* Ga3O4F (Pnnm): r2SCAN meta-GGA hole self-trapping energy 1.05 eV, self-trapped hole level depth 2.34 eV